First-principles data

crystal	space group	system	method	remark	result	experiment
K₂PtTe₂	C2/m	neutral V_Pt, vs. pure elements, 35 atoms/cell	r2SCAN-L	doubtful: it includes the strain energy of another functional's geometry	ΔEf 1.89 eV	-
CaCu₂Al	P6₃/mmc	(10-10) surface plane, 10.9-Å-thick slab	GGA-PBEsol	-	surface energy γ 1.45 J/m^2	-
SrCaYO₃	C2/m	-	r²SCAN	-	ΔEf -3.04 eV atom⁻¹	-
Pt₂CuAl	P4/mmm	In_Cu, x_In = 12.5%	SOGGA	-	N(E) within ~0.4 eV of EF 0.219 states/eV per atom	-
Hf₂Ti₂Mn₃Ir	Pmmm	-	GGA-PBEsol	-	N(E) within ~0.4 eV of EF 0.911 states/eV per atom; spin polarisation of the electronic states near the Fermi level -32.76 %; arithmetic mean of the Voigt and Reuss shear moduli 83.40 GPa; modulus of elasticity (Hill average) 218.7 GPa; highest Γ-point phonon frequency of the simulation cell 277.8 cm^-1; maximum local spin moment 0.586 Bohr magnetons	-
Ta₂O₅	Cmmm	In_Ta, 1-in-12 replacement	MGGAC	-	calculated maximum gap around the Fermi energy 3.057 eV; calculated HOMO-LUMO gap 0.000 eV	undoped Ta2O5 (phase not stated): band gap 3.9 eV
Pd₂NiTe₄	C2/m	(001) surface plane, 11.6-Å-thick slab	HSE	doubtful: it includes the strain energy of another functional's geometry	surface energy γ 0.65 J/m^2	-
BaMgAg2In	I-4m2	(100) surface, 9.0 Å film	r²SCAN	-	mean nearest-neighbour (NN) spacing 2.939 angstrom; z_max − z_min of the slab's atomic positions 6.853 angstrom; minimum nearest-neighbour distance 2.762 angstrom	-